Computed values

DFT (r2SCAN) gives Cl₂I₄K₂Ti (space group C2/m, monoclinic) (remark: doubtful) a mean high-frequency relative permittivity of 4.417 and an isotropically averaged refractive index n(λ → ∞) of 2.102. DFT-PBEsol predicts that AlGaIn₂P₄ (space group R3m, rhombohedral) (remark: doubtful) has a static relative permittivity of 12.9.